Relaxed structures from a DFT study of these cases:
- atomic S on the Si-terminated PtSi(011) surface; axes b < a < c, 1.3 S atoms/nm²
- subsurface interstitial S under the Si-terminated PtSi(011) surface; axes b < a < c, 1.3 S atoms/nm²
- inward diffusion of S at the Si-terminated PtSi(011) surface; axes b < a < c, 1.3 S atoms/nm²
- outward diffusion of S at the Si-terminated PtSi(011) surface; axes b < a < c, 1.3 S atoms/nm²
- the transition state for diffusion of S into the Si-terminated PtSi(011) surface; axes b < a < c, 1.3 S atoms/nm²

They can include metastable forms, forms that only their symmetry keeps from distorting, and reference structures, such as a clean host or a free molecule. Many lattices were held, and may come from another functional. Learned potentials proposed many of the starting structures, and made any amorphous part.

A slab (32 Pt, 1 S and 32 Si atoms), relaxed in rev-vdW-DF2 with the first 20 atoms held:
65
Lattice="8.9815 0 0 -1.863 8.7861 0 0 0 24.9" pbc="T T F"
Si 0.197 2.176 5.5
Si 5.962 3.749 5.5
Si 3.756 6.569 5.5
Si 0.54 8.143 5.5
Pt 2.426 1.629 6.359
Pt 6.959 1.682 6.359
Pt 5.985 6.022 6.359
Pt 1.537 6.075 6.359
Pt -0.69 4.241 6.709
Pt 3.758 4.189 6.709
Pt -1.664 8.582 6.709
Pt 2.869 8.634 6.709
Si 4.755 2.121 7.567
Si 1.539 3.695 7.567
Si -0.667 6.514 7.567
Si 5.098 8.088 7.567
Si 1.659 0.991 8.597
Si 7.425 2.565 8.597
Si 5.218 5.384 8.597
Si 2.002 6.958 8.597
Pt 3.884 0.48 9.467
Pt 2.974 4.902 9.457
Pt 7.417 4.88 9.5
Pt 8.411 0.498 9.626
Pt 0.703 3.07 9.791
Pt 5.217 3.059 9.792
Pt 4.279 7.481 9.81
Pt -0.217 7.445 9.865
Si 2.999 2.586 10.547
Si 0.714 5.323 10.568
Si 6.138 0.949 10.737
Si 6.531 6.99 10.704
Si -0.106 1.512 11.743
Si 6.553 4.163 11.706
Si 3.348 5.845 11.689
Si 1.094 8.712 11.677
Pt 1.193 6.335 12.621
Pt 2.211 2.031 12.687
Pt -0.193 3.847 12.652
Pt 4.336 3.797 12.653
Pt 5.59 6.267 12.78
Pt 3.272 8.141 12.834
Pt 6.562 1.894 12.909
Si 2.049 4.243 13.783
Si 7.658 5.714 13.782
Si 4.289 1.477 13.894
Pt 0.145 0.909 14.035
S -0.358 7.663 14.016
Si 5.382 8.334 14.019
Si 4.773 4.693 14.936
Si 7.991 2.974 15.126
Si 2.548 7.567 15.204
Pt 5.677 2.583 15.679
Pt 2.534 5.215 15.883
Pt 4.802 6.931 15.901
Pt 1.301 2.687 15.956
Pt 7.059 5.175 15.99
Pt 3.494 0.89 16.176
Pt 0.359 6.998 16.213
Pt 7.728 0.743 16.354
Si 1.162 0.377 16.595
Si 3.635 3.265 16.948
Si 0.31 4.686 16.901
Si 5.595 0.281 17.166
Si 6.805 7.304 17.328

A slab (32 Pt, 1 S and 32 Si atoms), relaxed in rev-vdW-DF2 with the first 20 atoms held:
65
Lattice="8.9815 0 0 -1.863 8.7861 0 0 0 24.9" pbc="T T F"
Si 0.197 2.176 5.5
Si 5.962 3.749 5.5
Si 3.756 6.569 5.5
Si 0.54 8.143 5.5
Pt 2.426 1.629 6.359
Pt 6.959 1.682 6.359
Pt 5.985 6.022 6.359
Pt 1.537 6.075 6.359
Pt -0.69 4.241 6.709
Pt 3.758 4.189 6.709
Pt -1.664 8.582 6.709
Pt 2.869 8.634 6.709
Si 4.755 2.121 7.567
Si 1.539 3.695 7.567
Si -0.667 6.514 7.567
Si 5.098 8.088 7.567
Si 1.659 0.991 8.597
Si 7.425 2.565 8.597
Si 5.218 5.384 8.597
Si 2.002 6.958 8.597
Pt 3.879 0.474 9.475
Pt 2.974 4.923 9.518
Pt 7.429 4.889 9.474
Pt 8.406 0.502 9.657
Pt 0.722 3.077 9.733
Pt 5.226 3.062 9.794
Pt 4.272 7.488 9.782
Pt -0.206 7.444 9.875
Si 3 2.579 10.548
Si 0.709 5.326 10.637
Si 6.531 6.969 10.655
Si 6.124 0.942 10.754
Si 6.621 4.078 11.72
Si 3.34 5.82 11.741
Si 1.076 8.706 11.687
Si -0.04 1.504 11.751
Pt -0.071 3.805 12.514
Pt 2.241 2.036 12.714
Pt 4.38 3.783 12.658
Pt 5.672 6.237 12.725
Pt 1.103 6.374 12.754
Pt 3.269 8.046 12.754
Pt 6.464 1.813 12.953
Si -1.183 5.725 13.652
Si 2.13 4.282 13.761
Si 5.413 8.319 13.841
Si 4.274 1.399 13.926
Pt 0.079 1.02 14.057
S -0.401 7.802 14.249
Si 4.916 4.6 14.914
Si 2.717 7.447 15.229
Si 8.32 2.783 15.536
Pt 5.932 2.457 15.785
Pt 7.218 4.932 15.81
Pt 5.101 6.963 15.791
Pt 2.694 5.09 15.915
Pt 3.809 0.797 16.276
Si -1.269 7.194 16.291
Pt 8.434 0.557 16.71
Pt 1.478 2.582 16.714
Si 6.08 0.203 16.861
Si 3.846 3.192 16.882
Si 0.434 4.792 16.949
Pt 1 7.08 17.064
Si 1.72 0.335 17.617

A slab (32 Pt, 1 S and 32 Si atoms), relaxed in rev-vdW-DF2 with the first 20 atoms held:
65
Lattice="8.9815 0 0 -1.863 8.7861 0 0 0 24.9" pbc="T T F"
Si 0.197 2.176 5.5
Si 5.962 3.749 5.5
Si 3.756 6.569 5.5
Si 0.54 8.143 5.5
Pt 2.426 1.629 6.359
Pt 6.959 1.682 6.359
Pt 5.985 6.022 6.359
Pt 1.537 6.075 6.359
Pt -0.69 4.241 6.709
Pt 3.758 4.189 6.709
Pt -1.664 8.582 6.709
Pt 2.869 8.634 6.709
Si 4.755 2.121 7.567
Si 1.539 3.695 7.567
Si -0.667 6.514 7.567
Si 5.098 8.088 7.567
Si 1.659 0.991 8.597
Si 7.425 2.565 8.597
Si 5.218 5.384 8.597
Si 2.002 6.958 8.597
Pt 8.375 0.522 9.472
Pt 7.42 4.845 9.538
Pt 2.971 4.908 9.502
Pt 3.864 0.457 9.577
Pt -0.234 7.437 9.73
Pt 5.177 3.043 9.773
Pt 0.735 3.056 9.848
Pt 4.287 7.45 9.84
Si 6.152 0.944 10.614
Si 0.742 5.349 10.572
Si 2.976 2.559 10.704
Si 6.53 6.948 10.662
Si -0.171 1.48 11.733
Si 3.442 5.854 11.747
Si 6.644 4.199 11.753
Si 1.23 8.672 11.804
Pt -1.116 8.188 12.386
Pt 4.39 3.772 12.604
Pt -0.087 3.691 12.726
Pt 1.212 6.248 12.696
Pt 6.56 1.863 12.753
Pt 2.185 1.947 12.898
Pt 5.744 6.287 12.911
Pt 3.398 8.057 12.879
Si 2.193 4.227 13.845
Si -1.056 5.701 13.773
Si 5.758 8.634 13.774
Si 4.375 1.449 13.872
S -0.05 7.606 14.501
Si 4.96 4.731 14.87
Si 8.286 3.034 15.012
Si 2.841 7.612 15.282
Pt 5.959 2.564 15.547
Pt 5.146 7.051 15.779
Pt 8.338 0.76 15.936
Pt 1.512 2.721 15.922
Pt 7.219 5.016 15.93
Pt 2.824 5.278 15.932
Pt 3.847 0.967 16.207
Si -1.406 7.316 16.401
Si 0.524 4.871 16.799
Si 6.147 0.386 16.873
Si 3.947 3.314 16.911
Pt 0.967 7.221 16.946
Si 1.626 0.623 17.18
